Formula	Symmetry	Case	expt.	Functional	Phonon thermal conductivity κ_ph in the best heat-conducting direction at 300 K (Boltzmann transport, PBEsol functional) [W/m-K]	Directionally averaged isotopically pure lattice thermal conductivity κ_lat at 300 K from the Boltzmann transport equation with the PBEsol functional [W/m-K]	Proportion of heat-carrying phonon scattering caused by 4-phonon interactions at 300 K (Peierls-Boltzmann equation, DFT-PBEsol) [%]	Thermal-conductivity-weighted median phonon mean free path Λ_50 at 300 K (Boltzmann transport, PBEsol) [nm]	Lattice thermal conductivity along the a axis at 300 K from the Boltzmann transport equation with the PBEsol functional [W/m-K]	κ_ph,b (300 K, PBEsol BTE) [W/m-K]
ordered Cd0.5Zn0.5Sb	P2_1/c	temperature: 300	-	PBEsol	0.97	0.84	19.7	45.1	0.83	0.76
zincblende gallium nitride	F-43m	temperature: 300	GaN (P63mc): thermal conductivity 2 W/(cm K) (single crystal, 1e+18 carriers per cm³, in the basal plane, 298 K, n-type, laser flash)	PBEsol	215.61	303.70	7.0	283.2	215.61	215.61